Task: estimate the mTASK result for orthorhombic ordered Sn₀.₅Ge₀.₅O₂ (#47).
Answer: calculated bandgap energy 2.57 eV

Task: estimate the optB88-vdW result for tetragonal TaTi₅In₂ (#139) (remark: doubtful: it includes the strain energy of another functional's geometry).
Answer: E_form -0.09 eV atom⁻¹

Q: What does MEAM (force field) give for PtCu8 (I4/mmm) (remark: without LO-TO splitting)?
A: The ω_max(Γ) is 207 cm^-1.

Q: What does mBEEF give for rhombohedral PdTe (#160)?
A: The DOS near EF (about ±0.2 eV) is 0.438 states/eV per atom.

Task: estimate the LDA result for a (100)-oriented film of TaRu₂Ge (approximately 8 Å thick, indexed in the ordered unit cell, with Os on the outermost Ru sites).
Answer: DOS near EF (about ±0.2 eV) 0.674 states/eV per atom

Task: estimate the PBEsol+DMFT result for the (001) orthorhombic MnNiGe surface (#62) (7.0-Å-thick slab).
Answer: max. long-lived d moment (PM state) 3.613 Bohr magnetons and largest unscreened (instantaneous) d-shell local moment 3.741 Bohr magnetons

Task: estimate the MS0 result for a gold atom occupying a platinum lattice site (site 7 of 7) in monoclinic Pt₇NiSi₈ (#6) (1-in-14 replacement) (remark: doubtful: it includes the strain energy of another functional's geometry).
Answer: substitutional energy 1.80 eV

Q: What does r²SCAN give for monoclinic Al₅NAs₃Sb (#8)?
A: The lattice parameter along the a axis is 20.42 angstrom, the b lattice parameter is 3.884 angstrom and the cell length c is 5.435 angstrom.